Computed values

We ran r2SCAN meta-GGA on the recoil ejection of WH from the surface of tungsten (110) (clean starting surface, added hydrogen coverage 10.6 nm⁻²) (kick along the outward normal to the entire WH group with the ligands it shares with neighbours, 10 W–W, 2 W–H and 2 H–W surface bonds, W 1.06 Å beneath the top atom, cell area 0.85 nm², 0 K) and found that its mean Bader charge on the bonded H neighbors before the kick is -0.42 e and its mean Bader charge on the bonded W neighbors before the kick is 0.16 e.